Computed values

1. InGaZnO4 in a low-density amorphous state at 5.24 g/cm³, O atom (bonded to 1 In and 2 Ga; 1.81 Å from the defect) at interstitial H (charge -1; as a hydroxyl; nearest metals Ga at 2.3 Å, Zn at 2.6 Å, Ga at 2.7 Å, Ga at 3.0 Å and In at 3.6 Å): r2SCAN (remark: not checked against measurements; a learned potential made the glass; metals trap two of the electrons, and in HSE06 such forms are almost never as stable as charge +1; without the cell's charged background, about 0.2 eV higher per unit of positive charge; with the core hole its sign may differ) initial-state ΔBE(O 1s) vs. the O mean in the defect-free film 0.72 eV, initial-state chemical shift of the O 1s XPS binding energy from the same atom's defect-free value 0.42 eV